Nb5Ga2Sn (Fmmm)
functional: RPBE
remark: −2.23 eV and −2.68 eV on other faces
DFT (RPBE) adsorption energy for O*: -2.335 eV

tetragonal Al3Fe4Si(104) slab (P4/mmm)
functional: RPBE
DFT (RPBE) adsorption energy for O*: -0.637 eV

tetragonal Bi2In5Te(110) slab (I4/mcm)
functional: RPBE
remark: relaxed again to a c axis 10% longer than its try's
DFT (RPBE) adsorption energy for O*: 0.76 eV
RPBE adsorption energy of CO: -0.01 eV
RPBE adsorption energy of O relative to that of CO: 0.76 eV

rhombohedral Nb2HfC2(01-15) slab (R-3m), slab: large
functional: RPBE
DFT (RPBE) adsorption energy for O*: -2.631 eV

CaCu5-type LaNi5 (P6/mmm), (10-10) surface
functional: RPBE
DFT (RPBE) adsorption energy for O*: -1.594 eV

tetragonal SnNi2LaSb (P4/nmm)
functional: RPBE
remark: −1.45 eV on another face
DFT (RPBE) adsorption energy for O*: -0.686 eV

NbVP (Pnma), (210) surface
functional: RPBE
DFT (RPBE) adsorption energy for O*: -1.933 eV

hexagonal ReSc6Sb2(10-10) slab (P-62m)
functional: RPBE
DFT (RPBE) adsorption energy for O*: -3.401 eV

B2 AlCo(110) slab
functional: RPBE
DFT (RPBE) adsorption energy for O*: -0.39 eV
DFT (RPBE) adsorption energy for N*: 0.05 eV
ΔE_N* − ΔE_O* (RPBE): 0.445 eV

cubic RhScSb (F-43m)
functional: RPBE
remark: −1.14 eV and −1.51 eV on other faces
DFT (RPBE) adsorption energy for O*: -0.86 eV

hexagonal Bi2GaLa(30-31) slab (P6/mmm)
functional: RPBE
DFT (RPBE) adsorption energy for O*: -0.71 eV
RPBE adsorption energy of CO: -0.52 eV
RPBE adsorption energy of O relative to that of CO: -0.19 eV

CoCu (P3m1), (0001) surface
functional: RPBE
DFT (RPBE) adsorption energy for O*: 1.08 eV
DFT (RPBE) adsorption energy for C*: 4.04 eV
ΔE_C* − ΔE_O* (RPBE): 2.964 eV

tetragonal CoFe8(100) slab (I4/mmm), slab: large
functional: RPBE
DFT (RPBE) adsorption energy for O*: -0.714 eV

NdAg6Zn6 (Immm)
functional: RPBE
remark: −0.28 eV and +0.22 eV on other faces
DFT (RPBE) adsorption energy for O*: -0.60 eV

monoclinic TaHf5C6 (C2/m)
functional: RPBE
DFT (RPBE) adsorption energy for O*: 0.154 eV

hexagonal Mo3CsS3(10-10) slab (P6_3/m)
functional: RPBE
remark: relaxed again to a volume 10% larger than its try's
DFT (RPBE) adsorption energy for O*: 1.80 eV
DFT (RPBE) adsorption energy for C*: 3.58 eV
ΔE_C* − ΔE_O* (RPBE): 1.777 eV

tetragonal Pb4TlSe5(001) slab (I4/mmm)
functional: RPBE
remark: relaxed again to a volume 9% larger than its try's
DFT (RPBE) adsorption energy for O*: 2.06 eV
RPBE adsorption energy of CO: -0.02 eV
RPBE adsorption energy of O relative to that of CO: 2.09 eV

tetragonal Au3BaSi(112) slab (I4mm)
functional: RPBE
DFT (RPBE) adsorption energy for O*: -0.78 eV

monoclinic Pd7Mg3As4(001) slab (C2/m)
functional: RPBE
DFT (RPBE) adsorption energy for O*: 0.28 eV
DFT (RPBE) adsorption energy for C*: 3.44 eV
ΔE_C* − ΔE_O* (RPBE): 3.16 eV

tetragonal Zn4Rh3Ni (P4/mmm)
functional: RPBE
DFT (RPBE) adsorption energy for O*: 0.73 eV

orthorhombic Au2Sr(011) slab (Imma)
functional: RPBE
remark: relaxed again into space group P6/mmm, with a volume 14% larger than its try's
DFT (RPBE) adsorption energy for O*: 0.43 eV

B2 CoFe(110) slab (Pm-3m)
functional: RPBE
DFT (RPBE) adsorption energy for O*: -0.43 eV
DFT (RPBE) adsorption energy for C*: 1.70 eV
ΔE_C* − ΔE_O* (RPBE): 2.13 eV

orthorhombic ordered W0.5Mo0.5 (Cmmm)
functional: RPBE
DFT (RPBE) adsorption energy for O*: -1.61 eV
DFT (RPBE) adsorption energy for C*: 1.12 eV
ΔE_C* − ΔE_O* (RPBE): 2.73 eV

orthorhombic WTiB2 (Amm2)
functional: RPBE
remark: −1.47 eV on another face
DFT (RPBE) adsorption energy for O*: -1.99 eV